With r²SCAN+rVV10, we obtain for an F atom (bonded to C, and to Hf of the surface) of intact adsorbed hexafluoroacetylacetone (enol) on bare monoclinic HfO2(001) (coverage 0.95 per nm²) (remark: the surface is metastable, as it has a lower form; at best metastable, as a reacted form is lower; a bond of the surface opens) a bond length F-C of 1.43 Å, a bond length F-Hf (to the surface) of 2.37 Å and a height above the adsorbate-free surface's top heavy atom of 1.0 Å.